Calculated properties

Crystal  Theory  Remark  Result
gas-phase ligand exchange SiH2I2 + Al(N(CH3)2)3 → SiH2IN(CH3)2 + Al(N(CH3)2)2I  ωB97M-V//ωB97X-D3(BJ)  not checked against measurements  enthalpy of activation at 298 K (singlet pathway, from separated reactants) -7.7 kJ mol⁻¹
the gas-phase silylation MoI4 + SiHCl3 → Mo(SiCl3)I3 + HI  r²SCAN-D4//ωB97X-D3(BJ) (ωB97X-V for some structures)  not checked against measurements  enthalpy of activation at 298 K (triplet pathway, from separated reactants) 114.0 kJ mol⁻¹
gas-phase protolysis RuCp2 + CH3CH2OH → Ru(CH3CH2O)Cp + CpH  PBE0-D3(BJ)//ωB97X-D3(BJ)  the same calculation in ωB97M-V missed its lab check on activation energies; the saddle lies below the separated products  enthalpy of activation at 298 K (singlet pathway, from separated reactants) 190.5 kJ mol⁻¹
gas-phase conversion of NiCl2 to NiClI via protonolysis by HI with release of HCl  r²SCAN-D4//ωB97X-D3(BJ)  the same calculation in ωB97M-V missed its lab check on activation energies; the saddle lies below the separated products  enthalpy of activation at 298 K (triplet pathway, from separated reactants) -41.3 kJ mol⁻¹
oxidative addition Ru(C6H6)(g) + HBr(g) → RuH(C6H6)Br(g)  PW6B95-D3(BJ)//ωB97X-D3(BJ) (ωB97X-V for some structures)  the same calculation in ωB97M-V missed its lab check on activation energies; spin-contaminated  enthalpy of activation at 298 K (singlet pathway, from separated reactants) -17.5 kJ mol⁻¹
the gas-phase protolysis SiBr4 + HN(CH3)2 → SiBr3N(CH3)2 + HBr  PBE0-D3(BJ)//ωB97X-D3(BJ)  the same calculation in ωB97M-V missed its lab check on activation energies  enthalpy of activation at 298 K (singlet pathway, from separated reactants) 9.5 kJ mol⁻¹
the gas-phase protolysis Ga(CH3)F2 + HF → GaF3 + CH4  ωB97M-V//ωB97X-D3(BJ)  this method missed its lab check on activation energies  enthalpy of activation at 298 K (singlet pathway, from separated reactants) 47.3 kJ mol⁻¹
gas-phase conversion of TaClF4 to TaCl2F3 via protonolysis by HCl with release of HF  PBE0-D3(BJ)//ωB97X-D3(BJ)  the same calculation in ωB97M-V missed its lab check on activation energies; the saddle lies below the separated products  enthalpy of activation at 298 K (singlet pathway, from separated reactants) 12.9 kJ mol⁻¹
insertion CrO2Cl2(g) + SiF2(g) → CrO2(SiClF2)Cl(g)  CCSD(T)//ωB97X-D3(BJ)  the same calculation in ωB97M-V missed its lab check on activation energies; its basis overbinds saddles with such heavy atoms, so the barrier is probably too low  enthalpy of activation at 298 K (singlet pathway, from separated reactants) 14.3 kJ mol⁻¹
gas-phase oxidative addition Rh(EtCp) + H2O → RhH(EtCp)(OH)  ωB97M-V//ωB97X-D3(BJ)  this method missed its lab check on activation energies  enthalpy of activation at 298 K (singlet pathway, from separated reactants) 32.4 kJ mol⁻¹
protolytic ligand substitution of ReCl5(g) with (CH3)2NNH2(g) that produces Re(CH3N(CH3)NH)Cl4(g) and releases HCl(g)  PW6B95-D3(BJ)//ωB97X-D3(BJ)  the same calculation in ωB97M-V missed its lab check on activation energies; strong spin-orbit coupling is left out  enthalpy of activation at 298 K (triplet pathway, from separated reactants) -61.2 kJ mol⁻¹
the gas-phase ligand exchange InHF2 + SiH4 → InH2F + SiH3F  r²SCAN-D4//ωB97X-D3(BJ)  not checked against measurements  enthalpy of activation at 298 K (singlet pathway, from separated reactants) -5.9 kJ mol⁻¹